First-principles data

With r2SCAN+U shifted to the HSE06 gap, we obtain for Cd2FeNa3O6 (C2/m, #12) a theoretical energy difference ΔE (absorption onset minus band gap) of 0.15 eV, an optical absorption edge at 10 μm⁻¹ (direct transitions only) of 2.22 eV, a coefficient of direct absorption for 589 nm light of 4.1 per μm and an ideal PCE at 0.5 μm absorber thickness (direct transitions only) of 20.8 %.

Calculations on B2HfV (Amm2, #38) with DFT (r2SCAN) yield an average QTAIM atomic volume of Hf of 12.6 Å^3, an average QTAIM atomic volume of V of 10.7 Å^3 and an average QTAIM atomic volume of B of 10.4 Å^3.